Simulation summary

PBE predicts that Ta₅GaB₂ (I4/mcm) has a heat of formation of -0.51 eV/atom.
r2SCAN+rVV10 gives Na₂TlAu₃Te₃ (R3̄c) (NSP calculation) a heat of formation of -0.43 eV/atom.
r2SCAN+U predicts that Li₂VO₂F (C2/m) has a heat of formation of -2.66 eV/atom.
r2SCAN predicts that Li₂Mg (I4/mmm) has a heat of formation of -0.03 eV/atom.